An In atom (bonded to 6 O at 2.05 to 2.43 Å) in amorphous In2O3 (defect-free, quenched sample 7) was studied in LAK on r²SCAN geometries (remark: such values missed their lab check, which had only other elements; a learned potential made the glass), where its quadrupole coupling C_Q of ¹¹⁵In equals -311 MHz.